DFT results

| compound | system | theory | mean Born effective charge of Zr [e] | mean Born effective charge of O [e] |
|---|---|---|---|---|
| tetragonal polymorph of ZrO2 (P42/nmc) | epitaxially strained to the (001) plane of the polar phase at 0% biaxial strain, in its own lowest-energy orientation | r²SCAN+rVV10 | 5.43 | -2.72 |